silver ditungstate (#2), vanadium-for-tungsten substitution (5-fold site), 1 of 8 replaced / PBEsol / theoretical width of the largest electronic gap close to EF: 1.272 eV / theoretical gap between the highest occupied and lowest unoccupied levels: 0.000 eV
Ag5PdAl (#1) / EAM (force field) / polycrystalline shear wave velocity: 1.887 km/s / ΘD (elastic): 248.2 K
B5SbAs4 (R3m) / TASK / theoretical Eg: 1.0 eV
scandium digermanide (#63), (1 0 0) surface plane, 5.8 Å thick film / PBEsol / average nearest-neighbor distance: 2.683 Å / slab thickness d between the centres of the outermost atoms: 4.337 Å / minimum interatomic distance: 2.598 Å
PtPdAg14 (#38), neutral silver vacancy (site 4 of 7), 32-atom supercell, elemental reference states / PBEsol / E_form: 0.9 eV
Pb4CdTe5 (#71) / HSE06 / lattice parameter a: 4.537 Å / b lattice parameter: 6.473 Å / cell length c: 22.65 Å / crystal density: 7.886 g cm⁻³ / average nearest-neighbor distance: 3.157 Å / average bond length from Te to its 6 closest atoms: 3.217 Å
Zr2PtSi2 (Immm), (100) surface, 7.6 Å film / LDA (remark: doubtful: it includes the strain energy of another functional's geometry) / surface energy: 2.5 J m⁻²
CoIn2 (I4/mcm), (101) surface, 6.3 Å film / HSE06 (remark: doubtful: it includes the strain energy of another functional's geometry) / surface energy: 0.2 J m⁻²
Ti3CN2 (#129) / MS1 (remark: doubtful: it includes the strain energy of another functional's geometry) / E_form: -1.5 eV per atom
alpha-cristobalite aluminum phosphate, (1 1 0) surface plane, 10.2 Å thick film / LAK (remark: doubtful: it includes the strain energy of another functional's geometry) / surface energy: 1.2 J m⁻²
Mg3Sn2ZnO6 (Pm), neutral O vacancy (next to 4 Mg), 24-atom cell, from the pure elements / HSE06+D3(BJ) (remark: doubtful: it includes the strain energy of another functional's geometry) / E_form: 5.8 eV
AlBN2 (#115), (1 0 0) surface plane, 12.6 Å thick film / HSE06 / theoretical Eg (direct): 3.826 eV
Cd2HgS3 (#8), chlorine-for-sulfur substitution (site 2 of 6), 1 of 18 replaced / HSE06 / theoretical width of the largest electronic gap close to EF: 1.413 eV / theoretical gap between the highest occupied and lowest unoccupied levels: 0.000 eV
Cs3GaF6 (R-3), (11-20) surface, 13.4 Å film / HSE06 / average nearest-neighbor distance: 2.212 Å / slab thickness d between the centres of the outermost atoms: 12.21 Å / minimum interatomic distance: 1.861 Å
Ta3Nb4Co6 (#166) / PBEsol (remark: without LO-TO splitting) / highest Γ-point phonon frequency: 313 cm^-1
Cs2AuCdO (#11) / r2SCAN / E_form: -0.8 eV per atom